When ordered Ta0.5Nb1.5V3Al (space group R3m, #160) is calculated with r²SCAN, the formation energy from the elements is -0.16 eV per atom.
We ran WC on RbBC (space group P6_3/mmc, #194) and found that its formation energy from the elements is 0.40 eV per atom.
We ran PBEsol on ordered Hg0.5Zn0.5Se (space group Pmc2_1, #26) and found that its formation energy from the elements is -0.42 eV per atom.
We ran r²SCAN+D3(BJ) on ordered Sc2S0.5Se0.5Te2 (space group Pm, #6) and found that its formation energy from the elements is -1.60 eV per atom.